Within DFT (PBEsol), monoclinic AgS₂Y (space group C2/m, monoclinic) is found to have an E_f of -1.4 eV/atom. Within DFT (r2SCAN), tetragonal O₆PtSr₂Zr (space group I4/m, tetragonal) is found to have an E_f of -2.7 eV/atom. TaNbMo2 (space group Pmmm) was studied in hybrid DFT (HSE06), where its E_f equals -0.1 eV/atom. tetragonal MoRh₄Ti₅ (space group P4/mmm, tetragonal) was studied in MACE-MPA-0 (machine-learned potential), where its E_f equals -0.7 eV/atom. Within PET-OMat-S (machine-learned potential), monoclinic C₄HfTaV₂ (space group C2/m, monoclinic) is found to have an E_f of -0.6 eV/atom. Within r²SCAN+SOC, Sc4AuAg2Cd (space group R-3m) is found to have an E_f of -0.5 eV/atom. RuAgP (space group F-43m) was studied in SCAN (remark: doubtful: it includes the strain energy of another functional's geometry), where its E_f equals 0.1 eV/atom. triclinic C₇H₆FN₃O₄S₂ (space group P1, triclinic) was studied in SevenNet-l3i5+D3(BJ) (machine-learned potential), where its E_f equals -0.4 eV/atom. Within DFT (PBEsol), La2GdAg (space group I4/mmm) is found to have an E_f of -0.1 eV/atom. Cs2Hg2S3 (space group C2/m) was studied in DFT (r2SCAN), where its E_f equals -0.8 eV/atom. Within PBEsol+D3, orthorhombic HgLi₂S₂Se₂Si (space group Fmm2, orthorhombic) is found to have an E_f of -0.9 eV/atom. tetragonal BiTi₇ (space group I4/mmm, tetragonal) was studied in rVV10 (remark: doubtful: it includes the strain energy of another functional's geometry), where its E_f equals 0.0 eV/atom.